Simulation summary

fluorite SrF$_{2}$ (space group No. 225)
functional: PBEsol
remark: doubtful: it includes the strain energy of another functional's geometry
E$_{f}$: -3.95 eV per atom
measured: formation enthalpy = -1216.3 kJ/mol, or -4.202 eV/atom (298 K)

ZrSi$_{2}$GeO$_{8}$ (space group No. 10)
functional: PBE
E$_{f}$: -2.36 eV per atom

AlIn2Ga3P6 (space group Cm)
functional: PBEsol
E$_{f}$: -0.35 eV per atom

Sc2Se2Te (space group R-3m)
functional: rev-vdW-DF2
remark: doubtful: it includes the strain energy of another functional's geometry
E$_{f}$: -1.50 eV per atom